First-principles data

With r²SCAN, we obtain for a Ga atom (neighbours O at 1.76, 1.77 and 1.80 Å; nearest metal Ga at 3.07 Å; 2.54 Å from the defect) at an O vacancy (charge +2; the missing O was bonded to 1 In, 1 Ga and 1 Zn; nearest metals Zn at 1.9 Å, In at 2.2 Å, Ga at 2.5 Å, Ga at 3.2 Å and Ga at 3.3 Å) in low-density amorphous structure of InGaZnO4 at 4.75 grams per cubic centimetre (remark: such values missed their lab check; a learned potential made the glass) a ⁷¹Ga quadrupole coupling constant (C_Q) of 60.1 MHz and an electric-field-gradient (EFG) asymmetry η of 0.19.
Calculations on 3C-SiC (F-43m) with Sb on 3.12% of the C sites (1.5×10²¹ cm⁻³) (periodic array of neutral dopants, at the undoped r2SCAN lattice, no spin-orbit coupling) with HSE06 on r²SCAN geometries (remark: not checked against measurements) yield a dopant scattering strength for electrons 0.00 eV from the band edge at scattering vector 1.44 Å⁻¹, as rms matrix element times cell volume of 140 eV Å³.
With LAK on r²SCAN geometries, we obtain for an O atom (bonded to 4 Zn; 3.17 Å from the defect) at an O vacancy holding two H (charge +2; as one H on metal and a hydroxyl; the missing O was bonded to 1 Ga and 2 Zn; nearest metals Ga at 1.8 Å, Zn at 1.9 Å, Zn at 2.9 Å, Ga at 3.3 Å and Zn at 3.4 Å) in amorphous In-Ga-Zn oxide (In:Ga:Zn = 1:1:4) (remark: such values missed their lab check; a learned potential made the glass) a C_Q (e²qQ/h) of ¹⁷O of -1.99 MHz.
Calculations on aqueous Si–O bond cleavage by H2O, assisted by H3PO4, in the low-k organosilicate model cluster Si(CH3)3-OSiH3 (3 further explicit waters, etchant at 1 mol/L, direct path with no adduct) with ωB97M-V/C-PCM//B3LYP-D4 (remark: this method missed its lab check; the change with temperature is unreliable) yield a log₁₀(k_TST/s⁻¹) per bond (80 °C, [etchant] = 1 M) of -5.1 and a log₁₀(k_TST/s⁻¹) per bond (160 °C, [etchant] = 1 M) of -3.6.